DFT results

| compound | system | functional | remark | oxygen-17 quadrupolar coupling C_Q [MHz] |
|---|---|---|---|---|
| amorphous InGaZnO4 generated with a cooling rate of 270 K/ps | O atom (bonded to 3 Ga at 1.83 to 2.08 Å), pristine, quenched model 5 | LAK on r2SCAN geometries | such values missed their lab check; a learned potential made the glass | 3.76 |